Simulation summary

TM run on WO3 [P-421m], -2.25% biaxial strain in the (100) plane (remark: doubtful: the cells may differ in a second way, such as a distortion that only some of them made, so their differences needn't come from the stated change) finished: elastic strain energy = -1.505 meV/atom
PET-MAD-S 1.6 (machine-learned potential) run on monoclinic Ac4Se3STe2 [Cm], +0.5% uniaxial strain along [010] finished: elastic strain energy = 0.232 meV/atom, uniaxial tensile stress (negative in compression) = 0.253 GPa
PBEsol run on tetragonal Co2PtNiAl2 [P-4m2] finished: volume per atom = 13.9 Å³/atom
r2SCAN run on monoclinic SnSi3Ge4 [Pm] finished: D_calc = 4.434 g/cm³, average distance from each atom to its closest neighbor = 2.422 Å, unit cell dimension a = 5.704 Å, lattice constant b = 4.024 Å, lattice parameter c = 8.051 Å, angle β between the conventional lattice vectors a and c = 90.05 °
MACE-MPA-0 (machine-learned potential) run on rhombohedral Sr2PtCu3 [R-3m] finished: formation energy from the elements = -0.25 eV per atom
r2SCAN run on tetragonal RbCuO [I4/mmm] finished: ε(0) = 6.5
HSE06 run on rhombohedral Zr3O [R-3c] finished: density of states N(E) averaged over approximately E_F ± 0.2 eV = 0.256 states/eV per atom
MACE-MPA-0 (machine-learned potential) run on orthorhombic ZrTiVN3 [Imm2] finished: volume per atom = 10.3 Å³/atom